First-principles data

We ran PBEsol on the (110) facet of monoclinic CuSbS2 in No. 15 (9.8 Å thin film) and found that its average nearest-neighbor distance ⟨d_NN⟩ is 2.299 Å, its vertical distance between the film's topmost and bottommost nuclei is 7.957 Å and its shortest interatomic contact is 2.186 Å.